Compound; Symmetry; Functional; Result
SiCl4; I-43m; r2SCAN+D4; computed direct gap E_g,dir 6.520 eV
MgMn2O8; No. 164; HSE06+D3(BJ); computed direct gap E_g,dir 2.883 eV
Ag4CuAuTa2Te8; I-4m2; PBE0; computed direct gap E_g,dir 2.701 eV
Ga2F3; No. 12; GW (G0W0 from r2SCAN); "computed direct gap E_g,dir 4.511 eV; median energy of optical excitations 7.575 eV"